According to rev-vdW-DF2, Ni2Si(111) (Pnma, orthorhombic) (outer planes as cut: Si/Si/Ni2/Si at depths of 0.0/0.2/0.4/0.6 Å, axes: 5.0 × 3.7 × 7.0 Å) (remark: not checked against measurements) has a work function Φ of 4.9 eV. Measurements on Ni2Si (Pnma) find a work function of 4.79 eV (polycrystal).